Simulation summary

DFT (r2SCAN) gives HoPtAs [#194] a 450 nm reflectance of 40 %, a 550 nm reflectance of 42 %, a 633 nm reflectance of 45 % and a 650 nm reflectance of 46 %.